## aqueous conversion of [Zn(C3H4N2)2(H2O)4]²⁺ (octahedral, singlet, ligand bound by 2 ring N, protonated at ring N ×2) to [Zn(C3H4N2)2(H2O)2]²⁺ (tetrahedral, singlet, ligand bound by 2 ring N, protonated at ring N ×2), balanced by liquid water; ligand, in any protonation state: imidazole
LC-ωPBE-D3(BJ)/SMD//B3LYP-D4 with no outer waters results
remark: not checked against measurements
ΔG° at 25 °C: -20.0 kJ/mol

## aqueous conversion of [In(C6H5N3)(H2O)5]³⁺ (octahedral, singlet, ligand bound by 1 ring N, protonated at ring N) to [In(C6H5N3)(H2O)6]³⁺ (capped trigonal prismatic, singlet, ligand bound by 1 ring N, protonated at ring N), balanced by liquid water; ligand, in any protonation state: benzotriazole
ωB97M-V/SMD//B3LYP-D4 with 12 explicit outer waters and a learned potential's vibrations results
remark: not checked against measurements; unsure by about 10 kJ/mol
ΔG° at 25 °C: 29.0 kJ/mol

## aqueous conversion of [Pb(C5H7O2)(H2O)3]⁺ (roughly square pyramidal, singlet, ligand bound by 2 carbonyl O) to [Pb(C5H7O2)]⁺ (bent, singlet, ligand bound by 2 carbonyl O), balanced by liquid water; ligand, in any protonation state: acetylacetonate
r2SCAN-D4/SMD//B3LYP-D4 with no outer waters results
remark: not checked against measurements
ΔG° at 25 °C: 17.5 kJ/mol

## the aqueous conversion of [Hg(C3H4N2)(H2O)5]²⁺ (distorted octahedral, singlet, ligand bound by 1 ring N, protonated at ring N) to [Hg(C3H4N2)(H2O)4]²⁺ (square pyramidal, singlet, ligand bound by 1 ring N, protonated at ring N), balanced by liquid water; ligand, in any protonation state: pyrazole
PBE0-D3(BJ)/SMD//B3LYP-D4 with no outer waters results
remark: not checked against measurements
ΔG° at 25 °C: -8.5 kJ/mol

## aqueous conversion of [BiF(H2O)7]²⁺ (dodecahedral, singlet) to [BiF(H2O)5]²⁺ (pentagonal pyramidal, singlet), any H2O consumed or released counted as liquid water
ωB97M-V/SMD//B3LYP-D4 with no outer waters results
remark: not checked against measurements
ΔG° at 25 °C: 7.2 kJ/mol

## aqueous conversion of [TiO(C2H4NO2)(OH)2(H2O)]⁻ (distorted octahedral, singlet, ligand bound by 1 amine N and 1 carboxyl O) to [TiO(C2H4NO2)(OH)2]⁻ (square pyramidal, singlet, ligand bound by 1 amine N and 1 carboxyl O), balanced by liquid water; ligand, in any protonation state: glycinate
PBE0-D3(BJ)/SMD//B3LYP-D4 with no outer waters results
remark: not checked against measurements
ΔG° at 25 °C: -10.6 kJ/mol

## the aqueous conversion of [Ce(H3SiO4)(H2O)7]³⁺ (square antiprismatic, singlet, ligand bound by 1 O, protonated at O ×3) to [Ce(H3SiO4)(H2O)6]³⁺ (capped octahedral, singlet, ligand bound by 1 O, protonated at O ×3), balanced by liquid water; ligand, in any protonation state: silicate
LC-ωPBE-D3(BJ)/SMD//B3LYP-D4 with no outer waters results
remark: not checked against measurements
ΔG° at 25 °C: 7.9 kJ/mol

## aqueous conversion of [Ru(HO2)(OH)3(H2O)2] (octahedral, triplet, ligand bound by 1 O, protonated at O) to [Ru(HO2)(OH)3(H2O)] (trigonal bipyramidal, singlet, ligand bound by 1 O, protonated at O), balanced by liquid water; ligand, in any protonation state: peroxide
r2SCAN-D4/SMD//B3LYP-D4 with no outer waters results
remark: not checked against measurements
ΔG° at 25 °C: 5.8 kJ/mol

## aqueous conversion of [Co(NH3)4(H2O)2]²⁺ (octahedral, quartet) to [Co(NH3)4(H2O)2]²⁺ (octahedral, doublet)
r2SCAN-D4/SMD//B3LYP-D4 with no outer waters results
remark: not checked against measurements
ΔG° at 25 °C: 10.8 kJ/mol

## aqueous conversion of [Fe(NH3)3(H2O)3]³⁺ (octahedral, sextet) to [Fe(NH3)3(H2O)4]³⁺ (capped octahedral, sextet), any H2O consumed or released counted as liquid water
PBE0-D3(BJ)/SMD//B3LYP-D4 with no outer waters results
remark: not checked against measurements
ΔG° at 25 °C: 47.1 kJ/mol

## aqueous conversion of [Cu(C2H2N3)(H2O)5]⁺ (octahedral, doublet, ligand bound by 1 ring N) to [Cu(C2H2N3)(H2O)4]⁺ (square pyramidal, doublet, ligand bound by 1 ring N), balanced by liquid water; ligand, in any protonation state: 1,2,4-triazole
LC-ωPBE-D3(BJ)/SMD//B3LYP-D4 with no outer waters results
remark: not checked against measurements
ΔG° at 25 °C: -4.0 kJ/mol

## the aqueous conversion of [YF(OH)(H2O)6]⁺ (dodecahedral, singlet) to [YF(OH)(H2O)5]⁺ (capped octahedral, singlet), balanced by liquid water
LC-ωPBE-D3(BJ)/SMD//B3LYP-D4 with no outer waters results
remark: not checked against measurements
ΔG° at 25 °C: -6.4 kJ/mol

## aqueous conversion of [NbOF(OH)4]²⁻ (octahedral, singlet) to [NbO2F(OH)2]²⁻ (trigonal bipyramidal, singlet), any H2O consumed or released counted as liquid water
LC-ωPBE-D3(BJ)/SMD//B3LYP-D4 with no outer waters results
remark: not checked against measurements
ΔG° at 25 °C: 2.0 kJ/mol

## the aqueous conversion of [Ce(SO4)(OH)(H2O)6] (dodecahedral, doublet, ligand bound by 1 sulfuryl O) to [Ce(SO4)(OH)(H2O)4] (pentagonal bipyramidal, doublet, ligand bound by 2 sulfuryl O), balanced by liquid water; ligand, in any protonation state: sulfate
LC-ωPBE-D3(BJ)/SMD//B3LYP-D4 with no outer waters results
remark: not checked against measurements
ΔG° at 25 °C: -9.2 kJ/mol

## aqueous conversion of [MoO(OH)3(H2O)] (distorted trigonal bipyramidal, doublet) to [MoO(OH)3(H2O)2] (octahedral, doublet), any H2O consumed or released counted as liquid water
LC-ωPBE-D3(BJ)/SMD//B3LYP-D4 with no outer waters results
remark: not checked against measurements
ΔG° at 25 °C: 15.5 kJ/mol

## aqueous conversion of [Ru(N2H4)(H2O)5]³⁺ (octahedral, doublet, ligand bound by 1 amine N) to [Ru(N2H5)(OH)(H2O)4]³⁺ (octahedral, doublet, ligand bound by 1 amine N, protonated at amine N), balanced by liquid water; ligand, in any protonation state: hydrazine
r2SCAN-D4/SMD//B3LYP-D4 with no outer waters results
remark: not checked against measurements
ΔG° at 25 °C: -15.4 kJ/mol

## the aqueous conversion of [Mo(OH)5(H2O)]⁻ (distorted octahedral, triplet) to [Mo(OH)5]⁻ (trigonal bipyramidal, triplet), balanced by liquid water
LC-ωPBE-D3(BJ)/SMD//B3LYP-D4 with no outer waters results
remark: not checked against measurements
ΔG° at 25 °C: -15.7 kJ/mol

## aqueous conversion of [Zn(C2H7O7P2)(H2O)4]⁺ (octahedral, singlet, ligand bound by 2 phosphoryl O, protonated at alcohol O and phosphoryl O ×3) to [Zn(C2H7O7P2)(H2O)4]⁺ (octahedral, singlet, ligand bound by 1 alcohol OH and 1 phosphoryl O, protonated at coordinated alcohol O and phosphoryl O ×3), ligand, in any protonation state: 1-hydroxyethane-1,1-diphosphonate
LC-ωPBE-D3(BJ)/SMD//B3LYP-D4 with no outer waters results
remark: not checked against measurements
ΔG° at 25 °C: -2.3 kJ/mol

## the aqueous conversion of [Ni(H3SiO4)(OH)(H2O)4] (octahedral, triplet, ligand bound by 1 O, protonated at O ×3) to [Ni(H3SiO4)(OH)(H2O)3] (square pyramidal, triplet, ligand bound by 1 O, protonated at O ×3), balanced by liquid water; ligand, in any protonation state: silicate
r2SCAN-D4/SMD//B3LYP-D4 with no outer waters results
remark: not checked against measurements
ΔG° at 25 °C: 23.3 kJ/mol

## the aqueous conversion of [AgI(H2O)] (linear, singlet) to [AgI(H2O)2] (T-shaped, singlet), balanced by liquid water
r2SCAN-D4/SMD//B3LYP-D4 with no outer waters results
remark: not checked against measurements
ΔG° at 25 °C: 0.2 kJ/mol

## aqueous conversion of [Cu(NH3)4(H2O)2]²⁺ (octahedral, doublet) to [Cu(NH3)4(H2O)]²⁺ (square pyramidal, doublet), any H2O consumed or released counted as liquid water
PBE0-D3(BJ)/SMD//B3LYP-D4 with no outer waters results
remark: not checked against measurements
ΔG° at 25 °C: -7.9 kJ/mol

## aqueous conversion of [Si(C3H2O4)(C3H3O4)(OH)(H2O)2] (octahedral, singlet, ligand bound by 3 carboxyl O, protonated at carboxyl O) to [Si(C3H2O4)2(H2O)2] (octahedral, singlet, ligand bound by 4 carboxyl O), balanced by liquid water; ligand, in any protonation state: malonate
PBE0-D3(BJ)/SMD//B3LYP-D4 with no outer waters results
remark: not checked against measurements
ΔG° at 25 °C: -5.7 kJ/mol

## the aqueous conversion of [Mn(NH3)(OH)(H2O)4]²⁺ (octahedral, quintet) to [Mn(NH3)(OH)(H2O)3]²⁺ (square pyramidal, quintet), balanced by liquid water
PBE0-D3(BJ)/SMD//B3LYP-D4 with no outer waters results
remark: not checked against measurements
ΔG° at 25 °C: 17.9 kJ/mol

## aqueous conversion of [TeO2(OH)2]²⁻ (seesaw, singlet) to [TeO3]²⁻ (trigonal pyramidal, singlet), any H2O consumed or released counted as liquid water
PBE0-D3(BJ)/SMD//B3LYP-D4 with no outer waters results
remark: not checked against measurements
ΔG° at 25 °C: -12.3 kJ/mol